DFT results

Compound; Case; Functional; Remark; Surface deformation energy [eV]; Distortion energy of the adsorbate, E_dist,ads [eV]; Adsorbate-slab interaction energy, excluding deformation energies [eV]; non-local dispersion part of the adsorption energy [eV]
HfCp2Cl2 adsorbed on α-cristobalite SiO2(101) with 2.4 OSiMe3 and 2.4 OH per nm²; molecular adsorption, coverage 0.61 nm⁻²; r²SCAN+rVV10; "distant slab atoms move, so it may depend on the cell's size; one of several forms of this termination"; 0.35; 0.04; -0.98; -0.68